DFT (PBEsol) run on CdBi2HfO6 (R3) finished: Voigt–Reuss–Hill shear modulus = 27.12 GPa, isotropic Young's modulus in the Voigt–Reuss–Hill (VRH) scheme = 74.53 GPa, elastic tensor component C11 = 177.7 GPa, elastic tensor component C12 = 126.4 GPa, elastic tensor component C13 = 59.71 GPa
DFT (PBEsol) run on Cs2PdSe2 (Immm) (remark: doubtful) finished: static relative permittivity = 10
r2SCAN meta-GGA run on Ag2TiCrS4 (P2/m) (remark: doubtful) finished: mean distance between the silver site and the 6 closest atoms = 3.109 Å
DFT-LDA run on MgZrCo (Cmcm), at 6 GPa finished: density of states within about 0.2 eV of the Fermi energy = 0.609 states/eV per atom
DFT (PBEsol) run on TaNb4Mo (Cmmm) (remark: without LO-TO splitting) finished: top zone-centre optical mode = 236 cm-1
r2SCAN meta-GGA run on Cu2CrScO4 (C2/m) finished: volume = 12 Å³/atom
evGW@r2SCAN run on MgCd2ZnSe4 (Pm), at 2 GPa finished: calculated energy band gap = 2.7 eV
r2SCAN meta-GGA run on BeZnTe2 (I-42d) finished: directional harmonic mean hole mass ⟨1/mh*⟩⁻¹ = 0.275 m₀
DFT (PBEsol) run on Zr2AlB6 (R-3m) finished: B0 = 229 GPa
DFT (PBEsol) run on Nb2Zr2C3 (R3m) (remark: without LO-TO splitting) finished: top zone-centre optical mode = 658 cm-1
r2SCAN meta-GGA run on BaSnS3 (R-3c) finished: formation energy = -1.2 eV/atom
MACE-MPA-0 (machine-learned potential) run on ScAuS2 (R3m) finished: softest optical mode frequency at q = 0 (negative if unstable) = 20.51 cm-1
r2SCAN+SOC run on ZrGe2CuN (P4/mmm) finished: volume = 16 Å³/atom
rev-vdW-DF2 run on Sc3Zr (Pm-3m) (remark: doubtful) finished: average electron speed at the Fermi level = 2.011 10⁵ m/s
HSE06 hybrid DFT run on SnHgZn3S3Te2 (Cm) finished: volume = 26 Å³/atom
DFT-LDA run on Pt2CdGa (P4/mmm) finished: volume = 15 Å³/atom